RPBE run on Si migration along the hcp Ru (10-12)[1-210] symmetric tilt GB (remark: the same calculation in r2SCAN missed its lab check; may depend on the cell's width) finished: migration barrier of the Si interstitial or interstitialcy (along [10-1-1]) = 2.80 eV